Calculated properties

## fourth transition state in the aqueous cleavage of the Si-O bond of SiF3-OSi(OH)2F (a cluster model of SiO2) by HF2⁻, 3 further explicit waters, etchant at 1 mol/L, associative path; at this point: Si-O breaks
B3LYP-D4/C-PCM results
interatomic distance r(Si-O) for the bond to the departing group: 2.982 Å
imaginary frequency (absolute value): 51 1/cm